Calculated properties

Formula & Space group & System & Functional & Remark & Result \\
\hline
short-circuited Pt(111)/Hf0.5Zr0.5O2(111)/Pt(111) capacitor with the film in the ferroelectric Pca2_1 phase & - & 6 cation planes thick, ordered alloy, fcc Pt strained to fit the film, abrupt single-domain model, polarization counted from cubic fluorite, with 1/2 O added and 1/2 H added for each outermost cation at its top interface, polarized away from the top interface & LDA on r2SCAN+rVV10 geometries & not checked against measurements; an electrode reconstructed; an electrode reconstructed in the reference capacitor & Φn(top interface) − Φn(stoichiometric top interface) 0.48 eV \\
HfZrO4 & Pc & C on O's site next to interstitial H, on the O site with 2 Hf + 2 Zr neighbours at a mean 2.19 Å, net spin 1 μB at charge 0 and 0 μB at charge -1, in a metastable form at charge 0 & HISS & one charge is never the lowest (negative U); this method missed its lab check & (0/-) level relative to the valence band maximum 3.13 eV; (0/-) level's depth below the conduction band minimum 3.37 eV \\
gas-phase dipolar dissociation e⁻ + Cr(CO)5(PF3) → Cr(CO)4(PF3)⁻ + CO⁺ + e⁻ & - & - & PBE0-D3(BJ)//ωB97X-D3(BJ) & not checked against measurements & thermodynamic threshold (T = 0 K) 13.52 eV \\
SiMe3(NMe2) adsorbed on bare tetragonal SrTiO3(001), TiO2-ended & - & coverage 0.83 per nm², reacted: split into SiC4H12N (on O and Ti) and CH3 (on Ti), 1 Si-C bond opened & rev-vdW-DF2//r2SCAN+rVV10 & not checked against measurements; the real surface's reconstruction is left out; other products may be lower & adsorption energy of the reacted state relative to the gas-phase molecule (negative if exothermic) -1.31 eV \\
gaseous Hf(NCO)3 & - & name: tris(isocyanato)hafnium & binary-encounter-Bethe (BEB) theory on G0W0 levels//ωB97X-D3(BJ) & not checked against measurements & kiz (Maxwellian, Te = 2 eV) 5.1e-16 m³/s; kiz (Maxwellian, Te = 3 eV) 3.5e-15 m³/s; kiz (Maxwellian, Te = 5 eV) 2.1e-14 m³/s; kiz (Maxwellian, Te = 10 eV) 1.1e-13 m³/s \\
Ge(100)-(2×1), with one SH and one H on each dimer, and every SH on the same side of the row & - & etch step (*Ge)2(*GeH)Ge(SH) + HCl(g) → (*Ge)2(*GeH)GeCl + H2S(g) (HCl replacing SH), at the Ge that starts bonded to S at 2.27, Ge at 2.45, Ge at 2.46 and Ge at 2.51 Å, whose 2.27 Å bond breaks, 1.28 nm² cell & r2SCAN+rVV10 & so low a frequency is only rough & lower limit of the transition-state imaginary vibrational frequency 41 1/cm \\
Cl on Se's site beside a vacancy of Se across the layer in free-standing monolayer 2H-MoSe2 & - & - & HSE06 & - & equilibrium charge state at midgap 0.00 e; maximum stable charge state 1 e; most negative stable charge state -1 e \\
indium gallium zinc oxide & R3m & N-for-O substitution, ordered configuration, O site (3 Ga, 1 Zn neighbors), charge state q = 0, 1 unpaired e⁻, n_def = 1 × 10²⁰ cm⁻³ & PBEsol (partly with r2SCAN force constants) + T-matrix and Boltzmann transport & the same calculation in r2SCAN missed its lab check; leaves out scattering by the defect's spin or reorientation; the real, disordered material conducts heat much less well & lattice thermal conductivity along the c axis at 300 K 16.2 W m⁻¹ K⁻¹ \\
gallium arsenide & - & defect pair of a B-for-Ga substitution and an As monovacancy, charge 0, spin 1/2, about Cs symmetry, nucleus: As with 4 Ga at 2.45 to 2.46 Å, 5.87 Å from the atom with the most spin & PBEsol on HSE06 geometries & this charge is never the stable one & CQ(⁷⁵As) 11.5 MHz; atomic spin population (Voronoi partitioning) 0.021 electrons \\
hexagonal La2O3 & P-3m1 & Zr on La's site next to a vacancy of O, charge -2, spin 3/2, on the O site with 4 La at a mean 2.39 Å, about C3v symmetry, nucleus: O with 1 Zr at 2.06 Å and 3 La at 2.41 to 2.61 Å, 2.61 Å from the atom with the most spin, mean of 3 alike & r2SCAN on HSE06 geometries & in a test radical the isotropic part was over 25% off the all-electron value & ¹⁷O Fermi contact term -3.48 MHz; ¹⁷O dipolar hyperfine coupling T (A∥ = a_iso + 2T) 1.27 MHz \\
cassiterite (tin dioxide) & - & defect pair of an Al-for-Sn substitution and an Al-for-Sn substitution, charge 0, spin 1, about C1 symmetry, nucleus: Sn with 6 O at 2.06 to 2.10 Å, 3.54 Å from the atom with the most spin & PBEsol on HSE06 geometries & not a gapped ground state in this method; the isotropic part lacks core polarization & ¹¹⁹Sn isotropic hyperfine parameter 32.9 MHz; A_dip(¹¹⁹Sn) (A∥ = A_iso + 2A_dip) -0.32 MHz \\
clean (001) facet of m-WO3 & - & etch step CCl4(g) → CCl3 (near the surface, with no covalent bond to it) + Cl (on 1 W), where the CCl3 is held as a cation (CCl4 breaking its C-Cl bond), lateral cell area of 1.08 nm² & r2SCAN+rVV10 & the saddle may be that of another motion & r(Cl-C) at the TS, bond broken 3.31 angstrom; lower limit of the imaginary vibrational frequency at the transition state 71 1/cm \\
O interstitial near the amorphous HfO2/amorphous InGa3Zn2O8 interface & - & interface 2, depth 3.4 Å into a-HfO2, CN(Hf) = 2 and CN(O) = 1 for charge +2, CN(Hf) = 3 for charge -2 & HISS & one site in one model; includes a wider rearrangement of the stack; not converged with the cell's size; the same calculation in HSE06 missed its lab check & Fermi level above the amorphous InGa3Zn2O8 VBM at which charge states +2 and +1 have equal formation energy 1.12 eV \\
bilayer of H-MoSTe (S-Mo-Te from the bottom) sliding from AbA BaB to AbA CbC stacking & - & site order: bottom to top, uppercase = anion & optB86b-vdW & not checked against measurements & lattice parameter fixed to that of the isolated monolayer 3.339 angstrom \\
beta-gallium oxide & C2/m & defect pair of a Li-for-Ga substitution and a Ti-for-Ga substitution, charge +1, spin 1, on the Ga site with 4 O at a mean 1.84 Å and the Ga site with 6 O at a mean 2.00 Å, about C1 symmetry, nucleus: Ga with 4 O at 1.82 to 1.89 Å, 4.73 Å from the atom with the most spin & HSE06 & - & CQ(⁶⁹Ga) 21.6 MHz; nuclear quadrupole coupling asymmetry η 0.76; atomic spin population (Voronoi partitioning) -0.006 electrons; s contribution to the site's PAW-sphere spin magnetisation -0.005 electrons; local p-channel spin population (PAW-sphere projection) -0.009 electrons; Nd↑ − Nd↓ in the atom's PAW sphere 0.004 electrons \\
bare (101) surface of anatase TiO2 & - & surface Ti atom (bonded to 5 O, and to Cl of the adsorbate; 0.8 Å below the adsorbate-free surface's top heavy atom; one of 2 alike) beside intact adsorbed SiHCl3, θ = 0.86 nm⁻² & HSE06 ΔSCF on r2SCAN+rVV10 geometries & its lab check passed, but had no case like this; at best metastable, as a reacted form is lower; less sure for a transition metal in a compound & Ti 2p3/2 core-level shift with respect to the substrate line -0.17 eV \\